Computed values

| compound | space group | system | functional | remark | result |
|---|---|---|---|---|---|
| Ag$_{2}$GeSSe$_{2}$ | #36 | (001) biaxial strain, ε$_{∥}$ = +2.4%, ε$_{⊥}$ = 0 | PET-OMAD-S (machine-learned potential) | - | strain energy 9.214 meV/atom; average of the two in-plane principal stresses (tension taken as positive) 2.497 GPa |
| C$_{2}$H$_{6}$Hg$_{2}$O$_{6}$S$_{2}$ | #15 | under an applied pressure of 6 GPa | MS0 | - | hole effective mass m$_{h}$* harmonically averaged over directions 1.696 mₑ |
| Fe3CoPdMn | P3m1 | at 20 GPa | LDA | - | calculated band gap 0.00 eV |
| C$_{10}$H$_{8}$N$_{2}$O$_{2}$Te | #2 | - | r2SCAN+D3(BJ) | doubtful: it relaxed to a cell whose proportions differ from the given one's by over 8% | calculated band gap 2.17 eV |
| V$_{2}$TiMoS$_{8}$ | #25 | - | PBEsol+SOC | - | average DOS within approximately ±0.4 eV of the Fermi level 0.521 states/eV per atom; largest atomic spin magnetic moment 0.759 Bohr magnetons; max. abs. orbital moment on a single atom 0.002 Bohr magnetons |
| C$_{10}$H$_{12}$N$_{2}$ | #2 | - | r2SCAN+D3(BJ) | without LO-TO splitting | maximum zone-center phonon frequency (no LO-TO splitting) 3268 cm^-1 |
| Nb$_{6}$AgPd$_{3}$ | #38 | - | LDA | - | average DOS within approximately ±0.2 eV of the Fermi level 0.792 states/eV per atom |
| HfTiZr$_{4}$Si$_{4}$ | #83 | -1% (001) biaxial strain | r2SCAN | - | lattice parameter along the a axis 6.894 Å; unit-cell edge length c 3.761 Å; mass per unit volume 6.535 g/cm3; average nearest-neighbor distance 2.604 Å; smallest first-neighbour distance of titanium 2.706 Å; maximum distance from Ti to its first-shell neighbors 2.706 Å |
| Cs$_{2}$NaInF$_{6}$ | #225 | - | LDA | - | calculated band gap 5.75 eV |
| Al8C2S7O | Cm | -1.5% biaxial strain in the (010) plane | r2SCAN | - | atomic volume 18.2 Å³/atom |
| Cu$_{2}$ZnSnSe$_{2}$Te$_{2}$ | #1 | P1 ordering, 50% unlike pairs | PET-OMat-S (machine-learned potential) | - | atomic volume 26.7 Å³/atom |
| Ba$_{3}$ZnP$_{2}$O | #123 | - | SevenNet-l3i5 (machine-learned potential) | - | atomic volume 31.2 Å³/atom |
| Ti$_{2}$CoPtSi$_{2}$ | #160 | - | PBEsol | - | atomic volume 15.6 Å³/atom |
| Y3Ir | Cmcm | - | LDA (VWN) | - | average DOS within approximately ±0.2 eV of the Fermi level 1.215 states/eV per atom |
| PtSi | P63/mmc | on the lattice of PtGe | PBEsol | - | Debye characteristic temperature from elastic data 282.6 K |
| Zr$_{6}$RuSi$_{2}$ | #189 | - | HSE06 | - | average DOS within approximately ±0.2 eV of the Fermi level 0.853 states/eV per atom; shear modulus (VRH average) 57.82 GPa; Young's modulus (Voigt–Reuss–Hill average) 151.2 GPa; C11 212.8 GPa; C12 80.95 GPa; C13 107.8 GPa |
| RuAgF$_{6}$ | #148 | under uniaxial strain of +2.4% in the [0001] direction | LDA | - | net magnetization 0.38 μB per atom |
| BaPdP | #194 | - | MACE-MPA-0 (machine-learned potential) | without LO-TO splitting | maximum zone-center phonon frequency (no LO-TO splitting) 206 cm^-1 |
| GeSc$_{2}$S$_{4}$ | #119 | - | PET-OMAD-S (machine-learned potential) | - | C44 29.61 GPa; Poisson's ratio (Hill) 0.258; longitudinal wave speed c$_{L}$ in a polycrystal 6.029 km/s; polycrystalline shear wave velocity 3.441 km/s; Debye characteristic temperature from elastic data 420.0 K |
| Ca$_{2}$MnZnO$_{2}$SeS | #156 | - | PBEsol | doubtful: a reported test of magnetic order or of stability may not show what is said of it | net magnetization 0.62 μB per atom |
| YSc2Pd3 | P4/mmm | -0.8% biaxial strain in the (001) plane | r2SCAN | doubtful | strain energy 1.589 meV/atom |
| Ti$_{5}$In$_{3}$ | #65 | - | PBEsol | - | average DOS within approximately ±0.2 eV of the Fermi level 1.215 states/eV per atom; shear modulus (VRH average) 46.93 GPa; Young's modulus (Voigt–Reuss–Hill average) 123.3 GPa; Poisson's ratio (Hill) 0.314; longitudinal wave speed c$_{L}$ in a polycrystal 5.076 km/s; polycrystalline shear wave velocity 2.643 km/s |
| KIF6 | R-3m | - | PBEsol | doubtful | hole effective mass m$_{h}$* harmonically averaged over directions 4.199 mₑ |
| HfTiNi2Ge4 | P4mm | - | LDA | - | average DOS within approximately ±0.2 eV of the Fermi level 0.684 states/eV per atom |